Calculated properties

Crystal  Space group  Method  Result
cubic Cs2N4TaV  F-43m, no. 216  hybrid DFT (HSE06)  calculated Eg (direct) 2.04 eV; calculated band gap with SOC 2.01 eV
tetragonal ordered Hg0.75Zn0.25Te  I-42m, no. 121  hybrid DFT (HSE06)  calculated Eg (direct) 0.47 eV; calculated band gap with SOC 0.16 eV
monoclinic O4Tl2W  C2, no. 5  hybrid DFT (HSE06)  calculated Eg (direct) 4.51 eV; calculated band gap with SOC 4.07 eV
SrBe4O5  P321  hybrid DFT (HSE06)  calculated Eg (direct) 5.80 eV